Calculated properties

formula; symmetry; functional; electron effective mass [m₀]
orthorhombic Mg2CdZnTeSe3; Pmm2, #25; HSE06 hybrid DFT; 0.16